Calculated properties

Experimentally, TaAs2 (NbAs2 type, C2/m) has a density of 10.34 g/cm³ (X-ray density, X-ray diffraction). r²SCAN gives tantalum diarsenide (TaAs2) (Immm) a density of 10.01 g/cm³, a cohesive energy of 5.02 eV/atom and a states at Fermi level of 0.101 per eV per atom.

r²SCAN gives Lu2FeRuC2 (Pmmm) a density of 9.74 g/cm³, a cohesive energy of 6.10 eV/atom and a states at Fermi level of 0.443 per eV per atom.

Measurements on SnSe (Pnma) find a density of 6.179 g/cm³ (273 K) and a cohesive energy of 619 kJ/mol, or 3.21 eV per atom (heats of formation). r²SCAN+rVV10 predicts that rocksalt tin(II) selenide (Fm-3m) has a density of 6.13 g/cm³, a cohesive energy of 3.52 eV/atom and a states at Fermi level of 0.013 per eV per atom.

r²SCAN predicts that Sc2HfN (R-3m) has a density of 6.71 g/cm³, an energy above competing phases of 111 meV/atom, a cohesive energy of 5.79 eV/atom and a states at Fermi level of 0.82 per eV per atom.

r²SCAN predicts that Cu11O5 (P-1) has a density of 7.08 g/cm³, a cohesive energy of 3.94 eV/atom and a states at Fermi level of 0.192 per eV per atom.

r²SCAN+rVV10 gives SnWSe5 (P3) a density of 6.86 g/cm³, an energy above competing phases of 92 meV/atom and a cohesive energy of 3.99 eV/atom.

r²SCAN+rVV10 gives Zr2WO7 (P1) a density of 6.58 g/cm³, an energy above competing phases of 29 meV/atom and a cohesive energy of 7.21 eV/atom.

r²SCAN+rVV10 gives Ge2MoO7 (P21) a density of 5.64 g/cm³, an energy above competing phases of 50 meV/atom and a cohesive energy of 5.34 eV/atom.

r²SCAN predicts that PaFe2 (Fd-3m) has a density of 12.20 g/cm³, an energy above competing phases of 14 meV/atom, a cohesive energy of 5.24 eV/atom and a states at Fermi level of 0.94 per eV per atom.

r²SCAN predicts that Fe7CoB16 (Pm) has a density of 6.07 g/cm³, an energy above competing phases of 59 meV/atom, a cohesive energy of 5.80 eV/atom and a states at Fermi level of 0.17 per eV per atom.

r²SCAN gives Mo2CoSn (Pnma) a density of 9.49 g/cm³, an energy above competing phases of 90 meV/atom, a cohesive energy of 4.72 eV/atom and a states at Fermi level of 0.40 per eV per atom.

r²SCAN gives Ag2Cu(SO4)F2 (Cm) a density of 5.16 g/cm³, an energy above competing phases of 43 meV/atom and a cohesive energy of 3.74 eV/atom.

r²SCAN+rVV10 predicts that Ag4ZnS3 (P21) has a density of 6.60 g/cm³, an energy above competing phases of 30 meV/atom and a cohesive energy of 3.24 eV/atom.

r²SCAN+rVV10 gives CuSeS (Pmn21) a density of 5.47 g/cm³, a cohesive energy of 3.47 eV/atom and a states at Fermi level of 0.447 per eV per atom.

r²SCAN+rVV10 gives TiSiOF6 (P-1) a density of 2.63 g/cm³, an energy above competing phases of 24 meV/atom and a cohesive energy of 5.46 eV/atom.

r²SCAN+rVV10 predicts that Sr2MgHgSn2 (P3m1) has a density of 6.09 g/cm³, an energy above competing phases of 28 meV/atom, a cohesive energy of 2.88 eV/atom and a states at Fermi level of 0.09 per eV per atom.